Calculations on Ni2VSi (space group #11) (at 20 GPa) with MS2 yield a density of states within about 0.2 eV of the Fermi energy of 0.580 states/eV per atom.

With r2SCAN, we obtain for Ni2TiSi6 (space group #164) (biaxial ε∥ = -2%, (0001) plane) (remark: doubtful) an E_strained − E_unstrained of 12.25 meV atom⁻¹.

Calculations on PdPt2NiSc4 (space group #166) with PET-OMat-S (machine-learned potential) yield a ΔHf of -0.97 eV/atom.

Calculations on beta-HgS (space group F-43m) (-2.4% uniaxial strain along [111]) with WC yield an E_strained − E_unstrained of 2.902 meV atom⁻¹ and a uniaxial stress (+ tensile, − compressive) of -1.437 GPa.

With PBEsol, we obtain for Ga3Pt4HfSr2 (space group #115) a ΔHf of -0.85 eV/atom.

Calculations on AlNi4Zr5 (space group #83) with MACE-MPA-0 (machine-learned potential) yield a bulk modulus B0 of 118 GPa.

Calculations on titanium(III) oxide (space group #206) with PBEsol yield a bulk modulus B0 of 206 GPa. In experiments on Ti2O3 (α-Al2O3 type, R-3c), the bulk modulus is 207.29 GPa (300 K, adiabatic, Hill average of single-crystal constants, ultrasonic pulse).

With rigid-ion Morse (force field), we obtain for tetragonal calcium titanate (space group #140) (+2.25% [100]/[001] shear strain) an E_strained − E_unstrained of -0.977 meV atom⁻¹ and a shear stress τ of 2.723 GPa.

Calculations on Pt3RhSr2Si4 (space group #115) with WC yield a ΔHf of -0.98 eV/atom.

With PBEsol, we obtain for SnCu2BeTe4 (space group #82) a V/N of 26.4 Å³ per atom.

Calculations on NbIr2Al (space group Fm-3m) with LDA yield a density of states within about 0.2 eV of the Fermi energy of 1.437 states/eV per atom and an average Fermi velocity of 2.324 10⁵ m/s.

Calculations on Nb6WFe (space group Amm2) with BEEF-vdW yield a density of states within about 0.2 eV of the Fermi energy of 0.818 states/eV per atom.